Simulation summary

At the DFT-r2SCAN level, tetragonal La2Rh3PdSb4 [P-4m2, No. 115] shows a resistivity times mean free path along worst axis of 30.0 ×10⁻¹⁶ Ω m².
At the r2SCAN+rVV10 shifted to the HSE06 gap level, triclinic C16H20N2O2 [P1, No. 1] shows an onset of direct absorption at 1 per μm of 5.48 eV, a computed onset above band gap of 0.04 eV, an onset of direct absorption at 10 per μm of 5.59 eV, a direct absorption at 589 nm of 0.00 per μm and an efficiency of an ideal solar cell 0.5 μm thick by direct absorption of 0.0 %.
At the DFT-r2SCAN level, Sc3Rh2Ge3 [Cmcm] shows a states at the Fermi level of 0.46 per eV per atom.
At the DFT-r2SCAN level, YRhZnGe2 [I-4m2] shows a states at the Fermi level per eV per atom of its element (Y 4d) of 0.51, a states at the Fermi level per eV per atom of its element (Rh 4d) of 0.50, a states at the Fermi level per eV per atom of its element (Zn 3d) of 0.015, a states at the Fermi level per eV per atom of its element (Ge 4s) of 0.025 and a states at the Fermi level per eV per atom of its element (Ge 4p) of 0.22.
According to DFT-r2SCAN, orthorhombic Y3Pd4Ga4 [Immm, No. 71] (remark: metallic, and in good metals electrons carry most of the heat) has a bulk over shear modulus of 5.12, a longitudinal sound speed of 4.19 km/s, a transverse sound speed of 1.65 km/s, a mean sound speed of 1.87 km/s, a Debye temperature of 209 K and a minimum lattice thermal conductivity of 0.59 W/(m K).
At the DFT-r2SCAN level, tetragonal BaMgPt2In [I-4m2, No. 119] shows an electrons per atom (filled shells, In 5p) of 2.4 and a band centre from the Fermi level (filled shells, In 5p) of -3.24 eV.
At the DFT-r2SCAN level, hexagonal Sc4InC2Sb [P-6m2, No. 187] shows a resistivity times mean free path along worst axis of 631 ×10⁻¹⁶ Ω m².
At the DFT-r2SCAN level, rhombohedral Y2Hf3Zn2 [R3m, No. 160] shows a mean Bader basin volume (Y) of 17.3 Å³, a mean Bader basin volume (Hf) of 24.2 Å³ and a mean Bader basin volume (Zn) of 24.8 Å³.
According to r2SCAN+rVV10, CaSn2As2 [R-3m] has an elastic constant (C11) of 111 GPa, an elastic constant (C12) of 32.4 GPa, an elastic constant (C13) of 28.4 GPa, an elastic constant (C33) of 64.8 GPa, an elastic constant (C44) of 46.4 GPa and an elastic constant (C14) of -19.3 GPa.
According to r2SCAN+rVV10, ZnAlSb2 [I-42d] has a resistivity times mean free path along worst axis of 18.6 ×10⁻¹⁶ Ω m².
At the DFT-r2SCAN level, orthorhombic Na3CoH6 [Pnma, No. 62] shows a volume of 11 Å³ per atom.
According to DFT-r2SCAN, orthorhombic W2RhPt [Pmm2, No. 25] has an electrons per atom (filled shells, W 5d) of 4.9, a band centre from the Fermi level (filled shells, W 5d) of -2.90 eV, an electrons per atom (filled shells, Rh 4d) of 8.2, a band centre from the Fermi level (filled shells, Rh 4d) of -3.22 eV, an electrons per atom (filled shells, Pt 5d) of 8.7 and a band centre from the Fermi level (filled shells, Pt 5d) of -4.72 eV.
At the r2SCAN+U+rVV10 level, triclinic K2InVCl6 [P-1, No. 2] shows a band centre from the valence band top (filled shells, V 3d) of -2.32 eV, an electrons per atom (filled shells, Cl 3p) of 5.6 and a band centre from the valence band top (filled shells, Cl 3p) of -3.03 eV.
According to DFT-r2SCAN, monoclinic SrNpO4 [C2/m, No. 12] has a magnetisation of 0.14 T.
At the r2SCAN+U shifted to the HSE06 gap level, rhombohedral Sr3ScCrO6 [R-3c, No. 167] shows a refractive index at 589 nm (across c) of 1.94 and a refractive index at 589 nm (along c) of 2.07.
According to DFT-r2SCAN, tetragonal K3SeBrF6 [P4/mbm, No. 127] has an energy above hull of 51 meV/atom, a cohesive energy of 3.33 eV/atom and a density of 3.03 g/cm³.
At the DFT-r2SCAN level, Li2LaPrO2Te2 [P4mm] shows an electron density of states mass of 2.4 m_e, an effective density of conduction states at 300 K of 9.6e+19 per cm³, a distance to the next conduction band of 0.24 eV, a hole mass of 0.59 m_e, a hole density of states mass of 3.2 m_e and an effective density of valence states at 300 K of 1.5e+20 per cm³.
At the DFT-r2SCAN level, orthorhombic Ba3Ga2SnGe [Imm2, No. 44] shows an elastic constant (C11) of 78.7 GPa, an elastic constant (C12) of 16.0 GPa, an elastic constant (C13) of 17.0 GPa, an elastic constant (C22) of 66.2 GPa, an elastic constant (C23) of 20.6 GPa and an elastic constant (C33) of 62.5 GPa.
According to r2SCAN+rVV10, Mn2TaTe6 [C2/m] has a site moments (Mn) of 3.79 μB and a site moments (Ta) of 0.31 μB.
At the r2SCAN+rVV10 shifted to the HSE06 gap level, Ca3AsBr3 [Pm-3m] shows a refractive index at long wavelengths of 2.13, an electronic permittivity of 4.55, a refractive index at 589 nm of 2.31, an onset of direct absorption at 1 per μm of 2.50 eV, a computed onset above band gap of 0.00 eV and an onset of direct absorption at 10 per μm of 2.93 eV.
At the DFT-r2SCAN level, orthorhombic Ce3Rh2Ge2 [Pbcm, No. 57] shows an electrons per atom (filled shells, Ce 5d) of 2.1, a band centre from the Fermi level (filled shells, Ce 5d) of -2.37 eV, an electrons per atom (filled shells, Ce 4f) of 1.2, a band centre from the Fermi level (filled shells, Ce 4f) of -0.41 eV, an electrons per atom (filled shells, Rh 4d) of 8.3 and a band centre from the Fermi level (filled shells, Rh 4d) of -2.73 eV.
According to r2SCAN+rVV10, tetragonal In2TeS4 [I4/m, No. 87] has an elastic constant (C11) of 56.2 GPa, an elastic constant (C12) of 0.4 GPa, an elastic constant (C13) of 11.1 GPa, an elastic constant (C33) of 96.4 GPa, an elastic constant (C44) of 11.7 GPa and an elastic constant (C66) of 16.0 GPa.
According to r2SCAN+rVV10, orthorhombic BaSnS2 [Pmc21, No. 26] has a band centre from the valence band top (filled shells, S 3p) of -2.46 eV.
According to DFT-r2SCAN, YZnPO [R-3m] has a gap slope with pressure of 12.4 meV/GPa, a computed gap slope with log volume of -1.34 eV, a computed least direct gap slope with log volume of -1.45 eV and a hydrostatic bulk modulus of 108 GPa.
At the DFT-r2SCAN level, tetragonal Hf2Ni2Ir2ZnAl [P-4m2, No. 115] shows a mean Bader basin volume (Hf) of 12.1 Å³, a mean Bader basin volume (Ni) of 14.0 Å³, a mean Bader basin volume (Ir) of 23.8 Å³, a mean Bader basin volume (Zn) of 11.9 Å³ and a mean Bader basin volume (Al) of 6.5 Å³.
At the r2SCAN+U+rVV10 shifted to the HSE06 gap level, CrOF [Cmcm] shows a refractive index at 589 nm (along a) of 1.97, a refractive index at 589 nm (along b) of 1.73 and a refractive index at 589 nm (along c) of 1.86.
At the r2SCAN+rVV10 shifted to the HSE06 gap level, tetragonal Ca4PbPo5 [I4/mmm, No. 139] shows a computed onset above band gap of 0.01 eV, an onset of direct absorption at 10 per μm of 1.76 eV, a direct absorption at 589 nm of 47 per μm and an efficiency of an ideal solar cell 0.5 μm thick by direct absorption of 32.0 %.
At the r2SCAN+rVV10 level, monoclinic C22H18Br4O4 [C2/m, No. 12] shows an electron density of states mass of 4.1 m_e, an effective density of conduction states at 300 K of 2.1e+20 per cm³, a distance to the next conduction band of 2.23 eV, a hole mass of 1.1 m_e, a hole density of states mass of 5.1 m_e and an effective density of valence states at 300 K of 2.9e+20 per cm³.
According to DFT-r2SCAN, NiSbF [Pmmn] has a log moment slope with log volume of 7.59 and a hydrostatic bulk modulus of 101 GPa.
At the r2SCAN+rVV10 shifted to the HSE06 gap level, In2Te5 [C2/m] shows a refractive index at 589 nm (at 60° from c) of 3.71, a refractive index at 589 nm (at 25° from a) of 5.04 and a refractive index at 589 nm (along b) of 6.28.
At the DFT-r2SCAN level, orthorhombic SrZnGaAl2 [Imm2, No. 44] shows a colour CIELAB (L*) of 80, a colour CIELAB (a*) of -1, a colour CIELAB (b*) of 1 and a colour CIELAB (C*) of 2.
According to r2SCAN shifted to the HSE06 gap, monoclinic Cs2Na2IrO4 [C2/m, No. 12] has a computed onset above band gap of 0.04 eV, an onset of direct absorption at 10 per μm of 2.97 eV, a direct absorption at 589 nm of 0.00 per μm and an efficiency of an ideal solar cell 0.5 μm thick by direct absorption of 10.5 %.